Simulation summary

Crystal & Space group & Method & Remark & Energy of mixing from Fe5Co4Ni and Ru5Co4Ni in the P4/m structure [meV/atom] \\
\hline
Fe$_{4}$RuCo$_{4}$Ni & Pm & PBEsol & doubtful: the cell and its end members may not have kept one structure & 27.55 \\